Calculated properties

RhPdCuAl (space group F-43m), at 12 GPa | SOGGA (remark: without LO-TO splitting) | highest-frequency Γ mode without LO–TO splitting 332 cm⁻¹